We ran DFT (r²SCAN+U) on Ti$_{2}$VO$_{5}$ in C2/c (start: r²SCAN+U) and found that its band gap of the r2SCAN+U run from which G0W0 starts is 0.52 eV.
We ran r²SCAN with independent particles and HSE06's gap on Ca$_{3}$Ga$_{2}$Si$_{3}$O$_{12}$ in Ia-3d and found that its Abbe number is 69.3.
We ran r²SCAN on the Nb$_{3}$Al$_{2}$C (110) surface in P4$_{1}$32 and found that its surface energy is 2.38 J/m2.
When Y3TeSe3 in I4132 is calculated with r²SCAN, the width of the clear window above the lowest plasmon is 1.46 eV, the width of the hyperbolic range of photon energy is 0.00 eV, the chroma C* is 10, the lightness L* is 51, the redness a* is 0.00 and the yellowness b* is -10.